DFT results

Sc6FeZn5 (space group Immm), (001) surface, 6.9 Å film by DFT (PBEsol) => E_surf 1.4 J/m^2
PtNi5 (space group P4/mmm), (110) surface, 5.5 Å film by MACE-MPA-0 (machine-learned potential) => E_surf 2.3 J/m^2
Zn4CoHf5 (space group P4/mmm), (110) surface, thickness t = 4.6 Å by r2SCAN+rVV10 (remark: doubtful: it includes the strain energy of another functional's geometry) => E_surf 2.1 J/m^2
Rb2HOBr (space group P21/m), (010) surface, 8.8 Å film by DFT (PBEsol) => E_surf 0.2 J/m^2
GeSiO4 (space group P-421m), (001) surface, thickness t = 16.8 Å by DFT-LDA (remark: doubtful: it includes the strain energy of another functional's geometry) => E_surf 2.9 J/m^2
CuBaSb (space group P63/mmc), (11-20) surface, thickness t = 9.1 Å by DFT (PBEsol) => E_surf 0.7 J/m^2
Ga8Pt6Si (space group R-3), (10-11) surface, thickness t = 11.7 Å by DFT (PBEsol) => E_surf 1.4 J/m^2
NiAgIn2 (space group Imm2), (010) surface, 4.3 Å film by HISS (remark: doubtful: it includes the strain energy of another functional's geometry) => E_surf 0.9 J/m^2
Mg2Ca6N (space group Fm-3m), (111) surface, thickness t = 11.8 Å by WC (remark: doubtful: it includes the strain energy of another functional's geometry) => E_surf 0.6 J/m^2
V2IrC (space group R3m), (11-20) surface, 4.2 Å film by HSE06 hybrid DFT (remark: doubtful: it includes the strain energy of another functional's geometry) => E_surf 3.3 J/m^2
Ni2CoSr (space group R-3m), (11-20) surface, thickness t = 4.0 Å by DFT (PBEsol) => E_surf 1.6 J/m^2
InCuPdHf (space group F-43m), (110) surface, thickness t = 9.1 Å by PET-OMAD-S (machine-learned potential) => E_surf 1.5 J/m^2